Calculated properties

MACE-MPA-0 (machine-learned potential) run on monoclinic GeSiC (Cm) (remark: doubtful: it relaxed to a cell whose proportions differ from the given one's by over 8%) finished: energy of formation = 0.34 eV/atom